DFT results

ScSbGe2Te2 in P4mm, No. 99
functional: PET-OMat-S (machine-learned potential)
lowest optical phonon at the zone centre (negative if imaginary): -35.12 cm⁻¹

Mg7ZnO8 in Cmmm
functional: DFT (PBE)
mean electron mass: 0.34 electron masses